Computed values

Q: What does r2SCAN+rVV10 give for bis(ethylcyclopentadienyl)ruthenium adsorbed on a full inhibitor layer of ethanol (bound by EtOH + OH* → C2H5O* + H2O; 4.5 per nm²), less one molecule per cell, on hydroxylated m-ZrO2(-111) surface (4.5 bridging OH/nm²) (slab cell with a surface area of 1.33 nm²)?
A: The shortest C–Zr distance between the molecule and the surface (C in the molecule, Zr in the surface) is 3.74 Å, the precursor Ru height above the top non-hydrogen atom of the undisturbed layer is 1.5 Å and the adsorbate net charge from Bader analysis is 0.01 e.